Computed values

## wurtzite AlN, B_Al-Ca_Al pair, charge +1, spin 1, about C1 symmetry, nucleus: Al with 4 N at 1.84 to 1.92 Å, 1.88 Å from the atom with the most spin
HSE06 results
²⁷Al C_Q: -8.74 MHz
quadrupolar asymmetry parameter η_Q: 0.78
spin density integrated over the atom's Voronoi cell: 0.001 electrons
net s-electron spin within the atom's projector augmented-wave sphere: -0.006 electrons
spin-up minus spin-down p occupation in the atom's PAW sphere: -0.010 electrons
d-orbital spin population in the atom's PAW sphere: 0.009 electrons

## gaseous Ru(CO)4(py), name: tetracarbonyl(pyridine)ruthenium
ωB97M-V//ωB97X-D3(BJ) results
remark: not checked against measurements
vertical ionization energy: 7.34 eV
adiabatic ionization potential: 6.35 eV
vertical EA: 0.41 eV
adiabatic electron affinity for forming the anion as weakly bound fragments: 1.00 eV
vertical electron detachment energy of the weakly bound anionic fragment complex: 2.57 eV

## SiH3N(CH3)2 adsorbed on Ni-terminated δ-Ni2Si(100) (axes b < a < c) precovered with 3.8 N(CH3)2 per nm², lateral cell area: 1.05 nm²
rev-vdW-DF2 results
remark: this method missed its lab check on clean surfaces; the surface itself rearranges; the layer rearranges into a higher form than its reference, and a lower one may exist
binding energy to the surface (negative if bound): -1.34 eV

## SiFI2 on (010)-oriented NiSi with a mixed Ni/Si terminating layer (crystal axes chosen so that b < a < c)
r2SCAN+rVV10//rev-vdW-DF2 results
remark: the same calculation in rev-vdW-DF2 missed its lab check
E_f (vs. HF(g), SiH4(g), HI(g), H2(g)): -4.27 eV

## gaseous ZnH(OtBu), name: (tert-butoxo)hydridozinc
binary-encounter-Bethe (BEB) theory on G0W0 levels//ωB97X-D3(BJ) results
remark: not checked against measurements
electron collisional ionisation rate coefficient in a Maxwellian plasma with kT_e = 2 eV: 3.1e-16 m³/s
electron collisional ionisation rate coefficient in a Maxwellian plasma with kT_e = 3 eV: 2.8e-15 m³/s
electron collisional ionisation rate coefficient in a Maxwellian plasma with kT_e = 5 eV: 1.9e-14 m³/s
electron collisional ionisation rate coefficient in a Maxwellian plasma with kT_e = 10 eV: 1.1e-13 m³/s

## polar o-phase (Pca21) Hf0.5Zr0.5O2 (010) film with 7 layers of metal ions and vacuum on both sides, P ∥ c, alternating Hf/Zr planes, unpassivated
r2SCAN+rVV10 results
remark: not checked against measurements
average bond length of 4-fold coordinated O at the surface with the higher vacuum level: 2.26 Å
average Bader charge of O bonded to 4 cations at the surface with the higher vacuum level: -1.35 e

## Si–H bond cleavage by water, assisted by aqueous H3PO4, in Si(SiH3)2F-H (a cluster model of Si), explicit solvation by 3 further H2O, 1 mol dm⁻³ etchant, by an associative mechanism
ωB97M-V/SMD//B3LYP-D4 results
remark: this method missed its lab check
product complex (PC) electronic energy relative to infinitely separated reactants: -82.0 kJ mol⁻¹

## otherwise hydrogen-terminated Ge(110) surface, band of the antisymmetric stretch of H bonded to B and Ge (one mode per cell) at the reacting site after the step B2H6(g) → BH3* + BH3(g) (at two bonded surface atoms (bare Ge and bare Ge)), A_cell = 1.4 nm²
r2SCAN+rVV10 results
remark: not checked against measurements; the product may have lower forms
per-cell infrared absorption intensity for light polarized normal to the surface: 26 km/mol